Compound	Method	Remark	Thermochemical reaction threshold ΔE(0 K) [eV]
gas-phase electron-impact dissociative ionization e + SnF$_2$Cl → SnFCl⁺ + F + 2e	r²SCAN-D4//ωB97X-D3(BJ)	not checked against measurements	13.23